Computed values

* Mn2K2STeSe (Cm): GGA-PBEsol (remark: doubtful: the gap is so narrow that the bands may be inverted) average electron effective mass 4.05 m0
* C$_{14}$H$_8$Se$_2$ (P2$_1$/c), lattice parameters set to C$_{14}$H$_8$S$_2$ values: rVV10 average electron effective mass 1.89 m0
* Cs2GeClBr3 (Immm), -3% biaxial strain in the (001) plane, other dimensions held: SCAN average electron effective mass 0.16 m0
* Sr2CdZnO2Te2 (P3m1): GGA-PBEsol average electron effective mass 0.19 m0
* SO$_2$ (sulfurous anhydride) (Aea2): rev-vdW-DF2 average electron effective mass 2.51 m0
* C$_{11}$H$_{20}$N$_2$S$_3$ (P1): r²SCAN+D3(BJ) (remark: doubtful) average electron effective mass 5.20 m0
* β-TeO2 (Pbca), -3% biaxial strain in the (001) plane: rev-vdW-DF2 average electron effective mass 0.47 m0
* Mg$_2$Be$_4$Se$_3$Te$_3$ (P3m1): HSE06 average electron effective mass 0.37 m0
* AlGaN$_2$ (P3m1), -1.2% [11$\bar{2}$0] uniaxial strain: r²SCAN average electron effective mass 0.26 m0
* LiLa2NbO6 (P21/c): r²SCAN+D3(BJ) average electron effective mass 2.06 m0
* SiH3Cl (Cmc21): HSE12 average electron effective mass 0.70 m0
* K$_3$Mg$_2$F$_7$ (I4/mmm), under biaxial strain of -2% in the (001) plane: GGA-PBEsol average electron effective mass 0.57 m0
* CaMg$_2$NiSe$_4$ (Fmmm): r²SCAN (remark: doubtful) average electron effective mass 2.95 m0
* MgPb$_4$Se$_4$Te (I4mm): r²SCAN average electron effective mass 0.28 m0
* VCoGe (F-43m): GGA-PBEsol average electron effective mass 0.38 m0
* Cs$_5$AgAs$_2$ (R$\bar{3}$m): HSE06 average electron effective mass 0.21 m0
* CdAl$_4$Sb$_4$Se (R3m), +2.4% [11$\bar{2}$0] uniaxial strain: GGA-PBEsol average electron effective mass 0.10 m0
* Pb3MgTeSSe2 (C2/m): r²SCAN (remark: doubtful) average electron effective mass 0.23 m0
* alpha-cadmium diphosphide, at a pressure of 3 GPa: HSE06 average electron effective mass 0.47 m0
* C18H4F4N4Te4 (P-1): HSE06+D3 (remark: doubtful) average electron effective mass 2.52 m0
* HfZr$_3$S$_6$Se$_2$ (R$\bar{3}$m): HSE06 average electron effective mass 0.32 m0
* C$_8$H$_{12}$S$_4$ (P$\bar{1}$), at a pressure of 1.5 GPa: r²SCAN+rVV10 (remark: doubtful: the k-points may have missed a band edge, or a crossing of bands) average electron effective mass 2.04 m0
* Pb$_3$CdSeTe$_3$ (Cm): GGA-PBEsol average electron effective mass 0.16 m0
* GaAl$_4$P$_4$As (I$\bar{4}$): r²SCAN (remark: doubtful) average electron effective mass 0.33 m0